First-principles data

A surface Mo atom (bonded to 2 O and 10 Mo, and to O of the adsorbate; 1.1 Å below the adsorbate-free surface's top heavy atom) beside intact adsorbed Hf(OMe)4 on Mo(110) slab with a p(2×1) array of O adatoms in threefold-coordinated hollows (½ monolayer) (coverage 0.89 per nm²) was studied in PBEsol ΔSCF on r²SCAN+rVV10 geometries (remark: its lab check passed, but had no case like this), where its binding energy of the Mo 3d5/2 photoemission line (zero at the Fermi level, calibrated using one measured line) equals 228.28 eV and its ΔE_B(Mo 3d5/2) relative to the substrate line equals 0.38 eV.